Simulation summary

According to PBE+D3(BJ), Cl substituting for S in Hf₂SSeTe₂ (P3m1, trigonal) (1 out of 4) has a lattice constant a of 3.696 Å, a lattice constant c of 13.19 Å, a mean distance from the doped site to its 3 nearest neighbours of 2.705 Å and a change in volume per atom of 0.333 %.

According to r2SCAN, Sr₂CrHfO₆ (Fm3̄m, cubic) has a lattice constant a of 7.917 Å.

According to PBE, La substituting for Zr (site 2 of 2) in CaCeZr₂O₇ (Imma, orthorhombic) (1 out of 8) has a lattice constant a of 7.541 Å, a lattice constant b of 7.604 Å, a lattice constant c of 10.83 Å, a mean distance from the doped site to its 6 nearest neighbours of 2.455 Å and a change in volume per atom of 3.484 %.

At the PBEsol level, TiCrSb₂ (P3̄m1, trigonal) shows a lattice constant a of 4.044 Å, a lattice constant c of 5.729 Å, a density of 7.027 g/cm³, a mean distance to the nearest neighbour of 2.713 Å and a shortest distance between two atoms of 2.686 Å.

According to PBE, Cu₂CaO₂ (I4₁/amd, tetragonal) has a lattice constant a of 5.350 Å and a lattice constant c of 9.559 Å.

At the rVV10 level, tungstenite (tungsten(IV) sulfide) (P6₃/mmc, hexagonal) shows a lattice constant a of 3.214 Å and a lattice constant c of 12.48 Å. In the lab, it shows a = 3.155, c = 12.35 Å (hexagonal).

According to r2SCAN+D3(BJ), HfSnSe4 (P-3m1) has a lattice constant a of 3.787 Å and a lattice constant c of 12.44 Å.

According to r2SCAN, 6R-calcium disilicide has a lattice constant a of 3.871 Å and a lattice constant c of 30.27 Å. Experiment gives it a = 3.88, c = 30.4 Å (C12 (CaSi2 type), hexagonal axes).